Computed values

We ran HSE06 hybrid DFT on migration of the Co interstitial in monoclinic HfO$_{2}$ (P2$_{1}$/c) (path: the lowest for long-range travel within one plane, charge 0) (remark: a rival form or path lies close; the supercell may bias an open shell's anisotropy; not checked against measurements) and found that its minimum eigenvalue of ΔP$_{ij}$ = P$_{ij}$(saddle) − ⟨P$_{ij}$(ground state)⟩, averaged over orientations, P being the elastic dipole tensor (positive for expansion) is -0.4 eV, its ΔP$_{2}$ (ΔP$_{1}$ ≤ ΔP$_{2}$ ≤ ΔP$_{3}$), principal values of the saddle-point elastic dipole minus the orientation-averaged ground-state dipole, positive = expansive is 15.4 eV and its largest principal value of the saddle-point elastic dipole tensor relative to the orientationally averaged ground-state dipole tensor (positive for lattice expansion) is 18.4 eV.
When Ni(CH2CHCH2)2 adsorbed on Al/Ni-terminated NiAl(110) is calculated with rev-vdW-DF2 (remark: this method missed its lab check), the chemisorption or physisorption energy (negative if bound) is -0.97 eV and the reaction energy of formation from solid nickel, gaseous CH$_{4}$ and gaseous H$_{2}$ is 6.35 eV.
When the reaction H2* → 2 H* on Ru(0001) precovered with 1.3 chd per nm² (1.59 nm² cell, chd: 1,3-cyclohexadiene) is calculated with rev-vdW-DF2 (remark: the search may have missed a lower arrangement of the layer), the TS bond distance of the cleaving H–H bond is 1.12 angstrom, the abs(ν$_{imag}$) at the TS, rigid slab is 668 cm^-1, the net adsorbate charge at the transition state from Bader analysis is -0.14 e and the ΔZPE‡ (forward) is -0.06 eV.
When the Σ3 (111)[1-10] symmetric tilt grain boundary in fcc Cu (pulled along its normal at 0 K with the lateral lattice held, 12-site bicrystal 2.5 Å across at its narrowest with boundaries 12 Å apart, 450 eV cutoff) is calculated with DFT (PBEsol) (remark: not checked against measurements; usually a few % past an instability), the maximum normal stress in a first-principles tensile test is 26.0 GPa.
We ran HSE06 hybrid DFT on Zn$_{\mathrm{Ga}}$–Zn$_{\mathrm{Ga}}$ in InGaZnO$_{4}$ (P2/m) (Ga and Zn ordered in rows, charge 0, spin 1, about C2h symmetry, nucleus: In with 6 O at 2.16 to 2.21 Å, 3.27 Å from the atom with the most spin, mean of 2 alike) (remark: the isotropic part lacks core polarization) and found that its principal ¹¹⁵In hyperfine coupling constant of smallest magnitude is -8.00 MHz, its indium-115 hyperfine tensor eigenvalue with the second-largest absolute value is -8.05 MHz and its largest-magnitude principal component of the indium-115 hyperfine interaction is -8.17 MHz.
When the gas-phase dissociative electron attachment e⁻ + WF5(NHMe) → WF5⁻ + NHMe is calculated with PBE0-D3(BJ)//ωB97X-D3(BJ) (remark: not checked against measurements), the thermochemical threshold E$_{th}$(0 K) is 0.98 eV.
When the Σ13 (431)[-111] symmetric tilt grain boundary in fcc Ir is calculated with DFT (PBEsol) (remark: the same calculation in r2SCAN missed its lab check), the E$_{GB}$ is 2.028 J/m^2.
We ran B3LYP-D4/C-PCM on the third transition state in the aqueous cleavage of the Si-N bond of Si(NH2)3-N(CH3)SiH3 (a cluster model of SiCN) by F⁻ (3 further explicit waters, etchant at 1 mol/L, associative path; at this point: Si-N breaks) and found that its Si–N_LG distance (LG: leaving group) is 2.706 angstrom and its magnitude of the imaginary vibrational frequency is 57 cm^-1.
When interstitial H in HfSiO4 (I41/amd) (charge +1, atom: O with 1 H at 1.00 Å, 1 Si at 1.71 Å and 2 Hf at 2.29 to 2.48 Å, 1.0 Å from the defect) is calculated with PBEsol ΔSCF on r2SCAN geometries (remark: such values missed their lab check), the E$_{B}$(O 1s) − E$_{B}$(O 1s, perfect crystal) is 2.63 eV.
When Br$_{2}$* → 2 Br* on Si-terminated tetragonal WSi$_{2}$(112) is calculated with harmonic transition-state theory on optB88-vdW//rev-vdW-DF2 (remark: the same calculation in rev-vdW-DF2 missed its lab check on barriers; no saddle, as the path falls straight to the products; a reactant or product has no intact minimum), the log10(k$_{rev}$/s⁻¹) at 300 °C, per site at unit coverages is -2.3.
When an O atom (bonded to 1 In, 1 Ga and 1 Zn; 1.79 Å from the defect) at interstitial H (charge -1; as a hydroxyl; nearest metals Zn at 2.4 Å, In at 2.7 Å, In at 2.8 Å, Ga at 2.9 Å and In at 3.1 Å) in amorphous 2:2:1 indium-gallium-zinc oxide is calculated with r2SCAN meta-GGA (remark: not checked against measurements; a learned potential made the glass; metals trap two of the electrons, and in HSE06 such forms are almost never as stable as charge +1; without the cell's charged background, about 0.2 eV higher per unit of positive charge; with the core hole its sign may differ), the initial-state O 1s core-level binding energy shift relative to the O average in the defect-free film is -0.41 eV and the initial-state O 1s core-level shift (CLS) from the same atom's binding energy in the pristine structure is 0.19 eV.
When a free pair of neutral indium and lutetium atoms (lowest state identified, spin-unrestricted SCF) is calculated with scalar-relativistic r2SCAN, the number of excess majority-spin electrons at a distance of 2.6 Å is 2.
When rutile NbO2 (P42/mnm) (r2SCAN structure) is calculated with PBEsol + Boltzmann transport with a constant mean free path (remark: the same calculation in r2SCAN missed its lab check; the lattice has imaginary phonons at 295 K in one or more functionals; so anisotropic that a polycrystal's value can lie far from the mean), the Hall carrier density at 295 K from the absolute value of the average Hall coefficient is 6.32 ×10²² cm⁻³ and the Hall-effect mobility at 295 K per nm of carrier mean free path is 0.918 cm²/Vs.
We ran transition-state theory on RPBE//r2SCAN+rVV10 on the etch step *W + *OH + HCl(g) → *W-Cl + H2O(g) (HCl turning OH into H2O; once the site has reacted with 1 HCl) on W(110), with half a layer of O in threefold hollows (2×1) (surface unit cell of 1.13 nm²) (remark: not checked against measurements; a lower path may exist) and found that its log10 of the pseudo-first-order rate constant in s⁻¹ per free site, from the gas at 1 Torr and 25 °C is -2.5, its log10 of the pseudo-first-order rate constant in s⁻¹ per free site, from the gas at 1 Torr and 250 °C is -0.3 and its log10 of the pseudo-first-order rate constant in s⁻¹ per free site, from the gas at 1 Torr and 600 °C is 1.0.
We ran ωB97M-V//r2SCAN+rVV10 on the reaction Sc* + F* + Si(CH3)3(OCH3)(g) → Sc(OCH3)* + SiF(CH3)3(g) at a top Sc atom (originally bonded to 5 F) on ScF$_{3}$(100) at its fivefold site (surface unit cell of 1.62 nm²) (remark: not checked against measurements) and found that its reaction energy of ligand uptake is -0.25 eV.
We ran r2SCAN+rVV10 on an O vacancy with added H near the interface of amorphous HfO2 on monolayer WSe2 (2.0 Å from interface 1 on the amorphous HfO$_{2}$ side) (remark: one site in one model; the defect moves or rebonds away from this site; includes a wider rearrangement of the stack; a lower structure may be missing; the passivant doesn't stay bonded at the defect; a nearby site is lower; a lower state of another sort isn't counted; an unsure charge correction; not checked against measurements) and found that its binding energy (positive if bound) relative to interstitial H 5.3 Å into the amorphous HfO2 (Fermi level at the VBM of monolayer WSe2) is 0.49 eV.
When a self-supporting film (orientation (111), thickness 1.18 nm) of Al$_{3}$Sc (Pm$\bar{3}$m) (5-atomic-layer slab, ordered H adsorption on the top side at a coverage of 3.5 × 10¹⁴ atoms/cm²) is calculated with r2SCAN meta-GGA (remark: not checked against measurements), the E$_{ads}$ per H atom (vs. ½ H$_{2}$, negative = exothermic, ZPE excluded) is -0.41 eV.
When the reaction Si-O + H2 → Si-H + H-O of one molecule with one Si-O bond in amorphous SiOCN containing 11 atomic percent hydrogen (modeled as Si$_{40}$O$_{40}$N$_{18}$C$_{10}$H$_{14}$) (3 typical bonds, averaged) is calculated with PBE0-D3(BJ) on r2SCAN+rVV10 geometries (remark: the same calculation in r2SCAN+rVV10 missed its lab check on reaction energies; the glass is a bond-switching model; at some sites the attacked bond doesn't fully break), the overall reaction energy from the free gas molecule and guest-free glass to the product (negative if downhill) is 1.84 eV.
When the gas-phase reaction TiBr(OMe)3 → TiBr(OMe)2 + OMe is calculated with a collision-limit estimate on ωB97M-V//PBE0-D3(BJ) (remark: not checked against measurements; unsure, as CCSD(T) disagrees), the log10 of an upper bound on the high-pressure rate constant in s⁻¹ at 200 °C is -20.7, the log10 of an upper bound on the high-pressure rate constant in s⁻¹ at 300 °C is -13.5 and the log10 of an upper bound on the high-pressure rate constant in s⁻¹ at 400 °C is -8.5.
We ran harmonic transition-state theory on RPBE//rev-vdW-DF2 on the reaction Mo(C6H6)(CO)3* → Mo(CO)3* + C6H6* on Mo(110) precovered with 11.4 O per nm² (1.75 nm² cell) (remark: the layer rearranges into a higher form than its reference, and a lower one may exist; the layer has a lower arrangement that the search missed; the surface itself rearranges; only an estimate, as no saddle converged; the reactant is unbound in this method, so this means little) and found that its log10 k$_{f}$(200 °C) in s⁻¹ is -12.5, its log10 k$_{f}$(300 °C) in s⁻¹ is -8.0 and its log10 k$_{f}$(400 °C) in s⁻¹ is -4.8.
We ran rev-vdW-DF2 on the band of the scissor of PH2 bonded to Si (one mode per cell) at the reacting site after the step PH3(g) → PH2* + H* (at two bonded surface atoms (bare Si and bare Si)) on otherwise H-covered Si(110) (1.3 nm² cell) (remark: not checked against measurements; the product may have lower forms) and found that its infrared intensity per cell for polarization perpendicular to the surface is 0.4 km/mol.
We ran transition-state theory on PBEsol on an isolated Cu adatom on Rh(111) under 1.5% biaxial tensile strain (remark: not checked against measurements) and found that its hop frequency per pathway in the easiest direction at 25 °C is 1.6e+10 s⁻¹ and its hop frequency per pathway in the easiest direction at 100 °C is 4.2e+10 s⁻¹.
When the tetragonal (P42/nmc) phase of HfO$_{2}$ doped with Sm on 6.25% of cation sites, with 1.56% of the O sites vacant for charge compensation (zero external stress, random alloy modelled by one Hf$_{30}$Sm$_{2}$O$_{63}$ SQS) is calculated with DFT-LDA (remark: the same calculation in r2SCAN+rVV10 missed its lab check; the tetragonal cell is distorted, and is tetragonal only on average), the ε$_{r}$^S (static, mean) is 38.4, the minimum principal static dielectric constant (clamped, constant strain) is 22.9, the intermediate principal value of the clamped static dielectric tensor is 42.8 and the largest principal low-frequency dielectric constant, clamped (fixed strain) is 49.5.
We ran r2SCAN+rVV10 on an O atom (bonded to C, and to Al of the surface) of intact adsorbed HCOOH on F-terminated amorphous Al$_{2}$O$_{3}$ (7.2 F nm⁻²) (0.90 nm⁻² coverage) (remark: one small patch, and a learned potential made the glass; the surface is metastable, as it has a lower form) and found that its internuclear distance of the oxygen-carbon bond is 1.23 angstrom, its O–Al bond length to the surface is 1.89 angstrom and its height along the surface normal, measured from the adsorbate-free slab's topmost heavy atom is 0.1 angstrom.